First-principles data

compound, case, functional, remark, result
"decomposition SiH2Cl2* → SiH2Cl* + Cl* over Si-terminated IrSi(011), indexed with b < a < c", -, rev-vdW-DF2, this method missed its lab check; no saddle was found on the path; further bonds break past the saddle, "Ea along the proposed path (from the adsorbed reactant) 0.02 eV; apparent activation energy along the proposed path, relative to the reactant in the gas phase -0.42 eV"
reaction RuO4* → RuO3* + O* on Al-terminated RuAl(100) precovered with 2.8 CH3CH(CH2)CH3 per nm², cell cross-section 1.07 nm^2, r2SCAN+rVV10//rev-vdW-DF2, "the same calculation in rev-vdW-DF2 missed its lab check on clean surfaces' barriers; the surface itself rearranges; the layer rearranges into a higher form than its reference, and a lower one may exist; the barrier may be too high, as the path starts above the reactants' lowest state; no saddle, and the path may rise further", Ea along the proposed path (from the adsorbed reactant) 0.67 eV